CdSeO₄ (Pmn2₁, orthorhombic) by PBE => energy of formation -0.8 eV per atom [experiment: CdSeO4 (phase not stated): formation enthalpy -633 kJ/mol (single crystal, 298 K)]